Simulation summary

Calculations on an H atom (of a hydroxyl; nearest O at 0.976 and 2.14 Å; its O has In at 2.18 Å (which has 4 O), In at 2.24 Å (6 O), Ga at 2.24 Å (5 O)) at interstitial H (charge -1; as a hydroxyl; nearest metals In at 2.4 Å, Ga at 2.6 Å, In at 2.8 Å, Ga at 3.1 Å and Ga at 3.3 Å) in amorphous In-Ga oxide (In:Ga = 1:1) with HSE06 on r2SCAN geometries (remark: such values missed their lab check, which had only other elements; a learned potential made the glass; metals trap two of the electrons, and in HSE06 such forms are almost never as stable as charge +1) yield a nuclear quadrupole coupling constant C_Q of ²H of 0.272 MHz and a η_Q of 0.05.
Calculations on a manganese-on-gallium substitution next to interstitial lithium (Mn_Ga–Li_i) in wurtzite GaN (in its lowest form at each charge) with DD-r2SCAN (remark: the pair may not be bound; not checked against measurements) yield a V_rel (q = +2, E_F = VBM) of 5.4 Å3, a relaxation volume in charge state +2 with the Fermi level at the conduction band minimum of 17.5 Å3, a biaxial strain coefficient of the formation energy ((001) plane, tensile strain positive) in charge state +2, Fermi energy at the valence-band maximum of -201 meV/%, a minimum ∂E_form/∂ε over orientations, uniaxial tension along [100] with lateral relaxation, charge state +2, Fermi level at E_v of -84 meV/% and a max ∂E_form/∂ε for [100] uniaxial stress, tension positive, maximum taken over orientations, charge state q = +2, ε_F = VBM of -36 meV/%.
With HSE06 hybrid DFT, we obtain for V_O in a-In-Ga-Zn-O (In:Ga:Zn = 2:1:2) (27 sampled sites that can trap electrons, Fermi level at the conduction band minimum) (remark: a learned potential made the glass; not checked against measurements) a fraction of sites for which q = 0 is the stable charge state of 19 %.
Calculations on a pair of chlorine atoms substituting for ruthenium in off-center positions in Ru [P6_3/mmc, #194] (96 sites, pair separation 2.84 Å, site-to-site distance 2.71 Å, zero shared host neighbours, each Cl 3-fold coordinated by Ru) with r2SCAN meta-GGA (remark: this method missed its lab check on indium's pairs in Cu and Ag; may include binding to the vacancy beside Cl) yield an E_b (positive if bound) of 1.143 eV.
Calculations on AsH3 adsorbed on hydroxylated β-Ga2O3(010), with 5.8 terminal OH and 5.8 bridging OH per nm² (coverage 0.73 per nm², intact) with RPBE-D3//r2SCAN+rVV10 (remark: not checked against measurements) yield an adsorption energy (negative if bound) of -0.32 eV.
With DD-r2SCAN, we obtain for a lithium-on-magnesium substitution next to a titanium-on-magnesium substitution (Li_Mg–Ti_Mg) in rock salt MgO (in its lowest form at each charge) (remark: not checked against measurements) a V_rel (q = +1, E_F = VBM) of 0.0 Å3, a relaxation volume in charge state +1 with the Fermi level at the conduction band minimum of 10.3 Å3, a min. slope of formation energy vs. (001) biaxial tensile strain across orientational variants of the defect, q = +1, E_F = VBM of -5 meV/%, an upper bound over defect orientations of the formation energy change per unit tensile biaxial strain in the (001) plane, charge +1, Fermi level at VBM of 11 meV/%, a minimum ∂E_form/∂ε over orientations, uniaxial tension along [110] with lateral relaxation, charge state +1, Fermi level at E_v of -2 meV/% and a max ∂E_form/∂ε for [110] uniaxial stress, tension positive, maximum taken over orientations, charge state q = +1, ε_F = VBM of 10 meV/%.
With BEEF-vdW on rev-vdW-DF2 geometries, we obtain for an ordered monolayer of the alkyne C12H5F17 (Si-H* + R-C≡CH → Si-CH=CHR*, R = 1H,1H,2H,2H-perfluorodecyl) on Si(110), with one H on each top Si atom (2.39 molecules per nm², 1 per cell) (remark: not checked against measurements) an average reaction energy per adsorbate (uncoated surface and gas as reference, negative = favourable) of -2.70 eV.
With RPBE on r2SCAN geometries, we obtain for one impact of a neutral 50 eV Ar atom on rearranged form of amorphous Si3N4 with NH2 and NH (incident at 55° from the normal, on a line that passes 1.34 Å from H 2.4 Å below the top and 1.36 Å from N 3.0 Å below the top, slab at 0 K) (remark: not checked against measurements; one trajectory, not a mean; a learned potential made the glass) a net energy change of the relaxed slab plus any departed species at rest, relative to the pristine slab and the free projectile of 1.55 eV.